Calculated properties

Te-I, sheared by +1.5% between the [1$\bar{1}$00] and [11$\bar{2}$0] axes by PBE+D3(BJ) => computed bandgap energy 0.0 eV; vs lab value: unstrained Te (P3121): band gap = 0.33 eV (0 K)
BiLiNF (P3m1, trigonal) by rev-vdW-DF2 => effective mass of electrons 0.30 m_e
CrK$_3$F$_7$ (P4/mbm, tetragonal), spin polarization neglected by PBE => unit cell dimension a 7.976 Å, lattice parameter c 5.692 Å, crystallographic density D$_x$ 2.772 g/cm^3, average nearest-neighbor distance ⟨d$_{NN}$⟩ 2.176 Å
Cu2CdSn (P-6m2), +2.4% biaxial strain in the (11-20) plane by PW91 => density of electronic states g(E) within roughly 0.2 eV on either side of the Fermi level 0.458 states/eV per atom, average electron speed at the Fermi level 9.569 10⁵ m/s
ZnCdO$_2$ (R3m, rhombohedral) by LDA (remark: without LO-TO splitting) => highest phonon wavenumber at q = 0 (without LO–TO splitting) 563 cm^-1
NbZr$_2$Hf$_2$C$_3$N$_2$ (Imm2, orthorhombic), (100) biaxial strain, ε = -1.5% by r²SCAN => atomic volume 12 Å3/atom
NbSi$_3$C$_2$Ge$_2$ (Amm2, orthorhombic) by PBE (remark: doubtful: it includes the strain energy of another functional's geometry) => ΔE$_f$ 0.3 eV atom⁻¹
Al$_2$Ga$_2$SbAs$_3$ (Cm, monoclinic), (010) biaxial strain, ε = +1.5% by PBE => computed bandgap energy 0.3 eV